Simulation summary

[r2SCAN+rVV10] supported Co_2 cluster on NH2- and NH-covered β-Si3N4(10-10) (4.5 and 4.5 per nm², respectively), minimum-energy configuration found, non-reacted with the surface (remark: this method missed its lab check; may include a change of the surface itself; the reference is hcp Co, though this method puts fcc lower): E_form per atom (vs. bulk metal) = 2.81 eV